| Compound | Symmetry | Functional | Result |
|---|---|---|---|
| BiSi2Ti5 | I4/mcm | r²SCAN | mean Bader basin volume (Ti) 12.5 Å³; mean Bader basin volume (Si) 21.1 Å³; mean Bader basin volume (Bi) 30.6 Å³ |
| C8H12F6N3P | P-1 | r2SCAN+rVV10 | mean Bader basin volume (C) 9.1 Å³; mean Bader basin volume (H) 5.8 Å³; mean Bader basin volume (P) 2.1 Å³; mean Bader basin volume (N) 14.9 Å³; mean Bader basin volume (F) 14.3 Å³ |
| Na2O6SiU | P42/m | r²SCAN | mean Bader basin volume (Na) 8.9 Å³; mean Bader basin volume (U) 14.6 Å³; mean Bader basin volume (Si) 2.9 Å³; mean Bader basin volume (O) 16.5 Å³ |
| Cs2As2OF10 | P21/m | r²SCAN | mean Bader basin volume (Cs) 36.0 Å³; mean Bader basin volume (As) 5.2 Å³; mean Bader basin volume (O) 13.5 Å³; mean Bader basin volume (F) 15.4 Å³ |
| CdF7NaZn2 | Imma | r²SCAN | mean Bader basin volume (Na) 8.5 Å³; mean Bader basin volume (Cd) 14.2 Å³; mean Bader basin volume (Zn) 8.7 Å³; mean Bader basin volume (F) 13.8 Å³ |
| BaCo5Cu3O24Sr7 | Cm | r2SCAN+U | mean Bader basin volume (Ba) 19.5 Å³; mean Bader basin volume (Sr) 15.0 Å³; mean Bader basin volume (Cu) 7.1 Å³; mean Bader basin volume (Co) 6.8 Å³; mean Bader basin volume (O) 11.5 Å³ |
| B2K3O6Sm | Pnma | r²SCAN | mean Bader basin volume (K) 19.3 Å³; mean Bader basin volume (Sm) 15.1 Å³; mean Bader basin volume (B) 1.8 Å³; mean Bader basin volume (O) 17.0 Å³ |
| Ba3BiRh | Pm-3m | r2SCAN+rVV10 | mean Bader basin volume (Ba) 31.1 Å³; mean Bader basin volume (Rh) 29.9 Å³; mean Bader basin volume (Bi) 69.1 Å³ |
| C3Ti2Zr | P-3m1 | r²SCAN | mean Bader basin volume (Zr) 11.0 Å³; mean Bader basin volume (Ti) 8.1 Å³; mean Bader basin volume (C) 13.2 Å³ |
| MgRh4Sb3Sr2 | P-4m2 | r²SCAN | mean Bader basin volume (Sr) 18.4 Å³; mean Bader basin volume (Mg) 6.5 Å³; mean Bader basin volume (Rh) 24.3 Å³; mean Bader basin volume (Sb) 24.8 Å³ |
| CaIn3La2Te6 | C2/m | r2SCAN+rVV10 | mean Bader basin volume (Ca) 15.2 Å³; mean Bader basin volume (La) 23.8 Å³; mean Bader basin volume (In) 27.7 Å³; mean Bader basin volume (Te) 44.7 Å³ |
| CsRb4KSb2 | P-6m2 | r2SCAN+rVV10 | mean Bader basin volume (Cs) 44.6 Å³; mean Bader basin volume (Rb) 35.8 Å³; mean Bader basin volume (K) 29.2 Å³; mean Bader basin volume (Sb) 79.6 Å³ |
| Al2ScZn | Cmcm | r²SCAN | mean Bader basin volume (Sc) 11.7 Å³; mean Bader basin volume (Zn) 19.2 Å³; mean Bader basin volume (Al) 18.2 Å³ |
| Be2F8InRb | C2/m | r²SCAN | mean Bader basin volume (Rb) 27.1 Å³; mean Bader basin volume (Be) 1.3 Å³; mean Bader basin volume (In) 11.0 Å³; mean Bader basin volume (F) 16.2 Å³ |
| SiTa4Zn | P4/mcc | r²SCAN | mean Bader basin volume (Ta) 16.6 Å³; mean Bader basin volume (Zn) 15.0 Å³; mean Bader basin volume (Si) 16.1 Å³ |
| Au8Bi3La | R3m | r²SCAN | mean Bader basin volume (La) 21.0 Å³; mean Bader basin volume (Au) 20.7 Å³; mean Bader basin volume (Bi) 25.3 Å³ |
| MoO2Br2 | Pmm2 | r2SCAN+rVV10 | mean Bader basin volume (Mo) 10.1 Å³; mean Bader basin volume (O) 14.3 Å³; mean Bader basin volume (Br) 38.1 Å³ |
| Ni4P16W | C2/c | r²SCAN | mean Bader basin volume (W) 13.5 Å³; mean Bader basin volume (Ni) 10.6 Å³; mean Bader basin volume (P) 15.5 Å³ |
| LaMgCu2Zn2 | P-3m1 | r²SCAN | mean Bader basin volume (La) 24.3 Å³; mean Bader basin volume (Mg) 6.0 Å³; mean Bader basin volume (Cu) 20.5 Å³; mean Bader basin volume (Zn) 20.2 Å³ |
| BaCl5La | C2/c | r2SCAN+rVV10 | mean Bader basin volume (Ba) 26.4 Å³; mean Bader basin volume (La) 19.7 Å³; mean Bader basin volume (Cl) 28.7 Å³ |
| Sr3Sn4Sb | I4/mcm | r²SCAN | mean Bader basin volume (Sr) 21.0 Å³; mean Bader basin volume (Sn) 36.8 Å³; mean Bader basin volume (Sb) 47.3 Å³ |
| Ba2O9Ru3 | I23 | r²SCAN | mean Bader basin volume (Ba) 25.0 Å³; mean Bader basin volume (Ru) 9.9 Å³; mean Bader basin volume (O) 13.3 Å³ |
| YAlO3 | R-3c | r²SCAN | mean Bader basin volume (Y) 11.9 Å³; mean Bader basin volume (Al) 3.0 Å³; mean Bader basin volume (O) 11.8 Å³ |
| Mn4MoNb | F-43m | r²SCAN | mean Bader basin volume (Nb) 15.5 Å³; mean Bader basin volume (Mo) 18.1 Å³; mean Bader basin volume (Mn) 13.0 Å³ |